When a Zn atom (bonded to 4 O at 1.90 to 2.00 Å) in low-density amorphous InGaZnO4 (5.53 g/cm³) (defect-free, melt-quenched sample 7) is calculated with r²SCAN (remark: such values missed their lab check; a learned potential made the glass), the quadrupole coupling C_Q of ⁶⁷Zn is 24.1 MHz and the field-gradient asymmetry η is 0.27.
We ran HSE06 on r2SCAN geometries on a Zn atom (bonded to 3 O and 1 H; to 4 O without the defect; 1.78 Å from the defect) at an O vacancy holding one H (charge +1; as H on metal; the missing O was bonded to 2 Ga and 1 Zn; nearest metals Ga at 1.9 Å, Zn at 1.9 Å, Ga at 2.4 Å, Ga at 2.4 Å and Ga at 3.4 Å) in amorphous 2:1:1 indium-gallium-zinc oxide (remark: such values missed their lab check; a learned potential made the glass; the sign means little, as η is near 1) and found that its quadrupole coupling C_Q of ⁶⁷Zn is -17.7 MHz.
When a Zn atom (bonded to 5 O at 1.97 to 2.47 Å) in amorphous 1:3:6 indium-gallium-zinc oxide (defect-free, melt-quenched sample 1) is calculated with r²SCAN (remark: such values missed their lab check; a learned potential made the glass), the quadrupole coupling C_Q of ⁶⁷Zn is -21.2 MHz and the field-gradient asymmetry η is 0.30.
When a Zn atom (bonded to 5 O; 3.88 Å from the defect) at interstitial H (charge -1; as H on metal; nearest metals Zn at 1.7 Å, Zn at 1.7 Å, Zn at 1.8 Å, In at 2.9 Å and Zn at 3.3 Å) in amorphous 5:1:6 indium-gallium-zinc oxide is calculated with HSE06 on r2SCAN geometries (remark: such values missed their lab check; a learned potential made the glass; usually not the lowest form at this charge; includes a lasting rearrangement of the glass), the quadrupole coupling C_Q of ⁶⁷Zn is 22.4 MHz.
When a Zn atom (neighbours O at 2.00, 2.01 and 2.02 Å; H at 1.67 Å; nearest metal Zn at 2.80 Å; 1.67 Å from the defect) at interstitial H (charge -1; as H on metal; nearest metals Zn at 1.7 Å, Zn at 1.7 Å, Zn at 2.5 Å, Zn at 2.7 Å and Zn at 2.8 Å) in amorphous In-Zn-O with In:Zn = 1:3 is calculated with r²SCAN (remark: such values missed their lab check; a learned potential made the glass; usually not the lowest form at this charge), the quadrupole coupling C_Q of ⁶⁷Zn is -16.2 MHz and the field-gradient asymmetry η is 0.41.
We ran r²SCAN on a Zn atom (bonded to 4 O; 3.64 Å from the defect) at interstitial H (charge -1; as H on metal; nearest metals Ga at 1.5 Å, Zn at 2.5 Å, In at 2.5 Å, Ga at 3.0 Å and Zn at 3.4 Å) in amorphous In-Ga-Zn oxide (In:Ga:Zn = 1:3:2) (remark: such values missed their lab check; a learned potential made the glass; usually not the lowest form at this charge) and found that its quadrupole coupling C_Q of ⁶⁷Zn is 20.5 MHz and its field-gradient asymmetry η is 0.71.
We ran HSE06 on r2SCAN geometries on a Zn atom (bonded to 4 O at 1.93 to 2.00 Å) in amorphous 4:2:3 indium-gallium-zinc oxide (defect-free, melt-quenched sample 2) (remark: such values missed their lab check; a learned potential made the glass) and found that its quadrupole coupling C_Q of ⁶⁷Zn is 16.5 MHz.
We ran LAK on r2SCAN geometries on a Zn atom (bonded to 4 O; 2.92 Å from the defect) at an O vacancy (charge +2; the missing O was bonded to 2 In and 2 Zn; nearest metals Zn at 2.4 Å, In at 2.4 Å, In at 2.4 Å, Zn at 2.9 Å and Zn at 3.4 Å) in amorphous 1:1:4 indium-gallium-zinc oxide (remark: such values missed their lab check; a learned potential made the glass) and found that its quadrupole coupling C_Q of ⁶⁷Zn is -20.1 MHz.
When a Zn atom (neighbours O at 1.92, 2.00 and 2.06 Å; H at 1.63 Å; nearest metal Zn at 2.58 Å; 1.63 Å from the defect) at an O vacancy holding one H (charge +1; as H on metal; the missing O was bonded to 4 Zn; nearest metals Zn at 1.9 Å, Zn at 2.0 Å, Zn at 2.0 Å, Zn at 2.8 Å and Zn at 3.1 Å) in amorphous In-Zn oxide (In:Zn = 1:5) is calculated with r²SCAN (remark: such values missed their lab check; a learned potential made the glass), the quadrupole coupling C_Q of ⁶⁷Zn is 17.8 MHz and the field-gradient asymmetry η is 0.33.
When a Zn atom (with a share of the trapped electrons; neighbours O at 1.94, 2.03 and 2.05 Å; nearest metal In at 2.80 Å; 1.71 Å from the defect) at an O vacancy (charge 0; the missing O was bonded to 1 In, 1 Ga and 2 Zn; nearest metals Zn at 1.7 Å, In at 1.7 Å, Ga at 2.0 Å, Zn at 2.4 Å and Zn at 3.5 Å) in amorphous 2:1:3 indium-gallium-zinc oxide is calculated with HSE06 on r2SCAN geometries (remark: such values missed their lab check; a learned potential made the glass; it may ionize in a larger cell; includes a lasting rearrangement of the glass; the sign means little, as η is near 1), the quadrupole coupling C_Q of ⁶⁷Zn is 21.5 MHz and the field-gradient asymmetry η is 0.89.
When a Zn atom (bonded to 4 O at 1.93 to 2.07 Å) in amorphous 1:1:2 indium-gallium-zinc oxide (defect-free, melt-quenched sample 1) is calculated with r2SCAN with semicore states (remark: such values missed their lab check; a learned potential made the glass), the quadrupole coupling C_Q of ⁶⁷Zn is 27.3 MHz.
When a Zn atom (bonded to 3 O; to 4 O without the defect; 1.71 Å from the defect) at an O vacancy holding one H (charge -1; as H on metal; the missing O was bonded to 1 In and 2 Ga; nearest metals Zn at 1.7 Å, In at 1.8 Å, In at 2.3 Å, In at 2.4 Å and Ga at 3.5 Å) in amorphous 4:1:1 indium-gallium-zinc oxide is calculated with HSE06 on r2SCAN geometries (remark: such values missed their lab check; a learned potential made the glass; metals trap two of the electrons, and in HSE06 such forms are almost never as stable as charge +1), the quadrupole coupling C_Q of ⁶⁷Zn is -15.0 MHz.